Within r2SCAN, C on O's site next to N on O's site in bixbyite In2O3 (Ia-3) (charge +3) (remark: such values missed their lab check, which had only other elements) is found to have a defect-induced change in the 3d binding energy of one indium atom 1.2 Å from the center of the defect (initial-state model, relative to the perfect crystal) of 1.47 eV, a defect-induced change in the 3d binding energy of one indium atom 2.7 Å from the center of the defect (initial-state model, relative to the perfect crystal) of 1.12 eV, a defect-induced change in the 3d binding energy of one indium atom 3.4 Å from the center of the defect (initial-state model, relative to the perfect crystal) of 1.21 eV, a defect-induced change in the 3d binding energy of one indium atom 3.6 Å from the center of the defect (initial-state model, relative to the perfect crystal) of 1.03 eV, an indium 3d initial-state core-level shift (CLS) in binding energy with respect to the pristine crystal, for the one atom with the lower value among 2 inequivalent types 4.0 Å from the center of the defect of 1.14 eV and an In 3d BE(defective) − BE(pristine), initial state only, single atom, higher-valued of 2 kinds of site at 4.0 Å from the defect centre of 1.31 eV.

Within r2SCAN, the As_Ga defect in CuAu-type In₀.₅Ga₀.₅As (q = 0, mostly random alloy modeled by alternating In/Ga (001) layers) (remark: such values missed their lab check, which had only other elements; one k-point can split like atoms by about 0.3 eV) is found to have an initial-state In 3d core-level shift (CLS) in binding energy vs. pristine bulk, mean over 2 atoms 4.1 Å from the defect centre of 0.02 eV, an initial-state Ga 2p core-level shift (CLS) in binding energy vs. pristine bulk, mean over 2 atoms 4.2 Å from the defect centre of 0.04 eV, a mean In 3d BE shift vs. defect-free bulk in the initial-state approximation (4 atoms 4.2 Å from the defect centre, lower-valued of 2 groups at this distance) of 0.01 eV, a mean In 3d BE shift vs. defect-free bulk in the initial-state approximation (2 atoms 4.2 Å from the defect centre, higher-valued of 2 groups at this distance) of 0.06 eV and an initial-state Ga 2p core-level shift (CLS) in binding energy vs. pristine bulk, mean over 2 atoms 4.3 Å from the defect centre of -0.12 eV.

Within r2SCAN, a nearest-neighbor Mg_Zn–F_O pair in ZnGaInO₄ (No. 10) (ordered Ga/Zn rows, defect charge +1, site: O, first shell: 1 × Zn at 1.98 Å, 3 × In at 2.15–2.17 Å) (remark: such values missed their lab check, which had only other elements) is found to have an initial-state In 3d core-level shift (CLS) in binding energy vs. pristine bulk, mean over 3 atoms 3.0 Å from the defect centre of 0.63 eV, an initial-state Ga 2p core-level shift (CLS) in binding energy vs. pristine bulk, mean over 2 atoms 3.9 Å from the defect centre of 0.32 eV and a defect-induced change in the 2p binding energy of one zinc atom 3.9 Å from the center of the defect (initial-state model, relative to the perfect crystal) of 0.33 eV.